Simulation summary

formula, space group, case, functional, result
Zr6WPt, I4/mmm, on the lattice of Nb6WPt, r2SCAN-L, "near-Fermi-level density of states (DOS, window half-width ≈ 0.2 eV) 1.093 states/eV per atom"
ScInN2, Pmmn, -, revPBE0+SOC, computed energy gap 3.65 eV
Ti2Ru3Al, #123, "(001) biaxial strain, ε = +3.6%", HSE06 hybrid DFT, "near-Fermi-level density of states (DOS, window half-width ≈ 0.2 eV) 0.337 states/eV per atom; strain energy 53.79 meV atom⁻¹; average of the two in-plane principal stresses (tension taken as positive) 16.01 GPa"
GeSi6C7, R3m, -, PET-OMAD-S (machine-learned potential), volume 10.6 Å³/atom